Simulation summary

DFT-HSE06 predicts that Br6Ca3Cl2Mg [C2/m] has a calculated minimum direct band gap of 5.41 eV and a calculated E_gap with SO coupling of 5.33 eV.
r²SCAN+U gives YCu3(OH)6Cl3 [P-3m1] a ⟨μ_spin(Cu)⟩ including induced moments of 1 μB.
DFT-r2SCAN predicts that In3SeZr5 [P6_3/mcm] has a per-atom electron population of the occupied Se(4p) states of 4.3 and an E_F-referenced center of mass of the occupied Se 4p partial DOS of -5.33 eV.
r²SCAN+rVV10 gives K2NpPd2Se4 [C2/m] a resistivity–mean free path product along the worst axis of 364 ×10⁻¹⁶ Ω m² and a transport spin polarization of -2 %.
DFT-r2SCAN predicts that Al3MnPd4 [R-3m] has a lightness (L*) of 77, a CIE 1976 a* coordinate of 1, a yellowness (b*) of 14 and a metric chroma C*_ab of 14.
r²SCAN shifted to the HSE06 gap gives Ag2F5 [C2/m] a calculated onset energy in excess of the band gap E_g of 0.05 eV, a photon energy at which the direct absorption coefficient reaches 10 μm⁻¹ of 1.81 eV, an α_direct at λ = 589 nm of 34 per μm and a theoretical maximum power conversion efficiency of a 0.5 μm thick solar cell from direct absorption of 26.6 %.
r²SCAN+rVV10 shifted to the HSE06 gap predicts that Sr4P2Te [Fd-3m] has an α_direct at λ = 589 nm of 0.00 per μm and a theoretical maximum power conversion efficiency of a 0.5 μm thick solar cell from direct absorption of 5.9 %.
DFT-r2SCAN gives CaCd2Pd [Pnma] a per-atom electron population of the occupied Pd(4d) states of 9.7, an E_F-referenced center of mass of the occupied Pd 4d partial DOS of -2.99 eV, a per-atom electron population of the occupied Cd(4d) states of 10 and an E_F-referenced center of mass of the occupied Cd 4d partial DOS of -9.06 eV.
DFT-HSE06 gives AsCaCrO5 [C2/c] a calculated minimum direct band gap of 3.67 eV.
DFT-r2SCAN gives Mn4CrSe8 [R-3m] a cell volume per atom of 21.4 Å³/atom.
DFT-r2SCAN gives MgSn3 [I4/mmm] a heat of formation of 0.10 eV atom⁻¹.
r²SCAN+rVV10 gives ordered InSn0.5Ge0.5Br3 [P4mm] a heat of formation of -0.65 eV atom⁻¹.
DFT-r2SCAN predicts that Ga3TiZn3 [R-3m] has a heat of formation of -0.22 eV atom⁻¹.
DFT-r2SCAN predicts that Ti2ZnAl [P4/mmm] has a magnetic moment per atom of 0.00 μB/atom.
DFT-r2SCAN predicts that Cr2MnO6Ti [R3] has a ⟨μ_spin(Mn)⟩ including induced moments of 4.86 μB.
r²SCAN shifted to the HSE06 gap gives CuMg2O3 [C2/m] a photon energy at which the direct absorption coefficient reaches 1 μm⁻¹ of 3.60 eV, a calculated onset energy in excess of the band gap E_g of 0.14 eV, a photon energy at which the direct absorption coefficient reaches 10 μm⁻¹ of 3.69 eV, an α_direct at λ = 589 nm of 0.00 per μm and a theoretical maximum power conversion efficiency of a 0.5 μm thick solar cell from direct absorption of 0.8 %.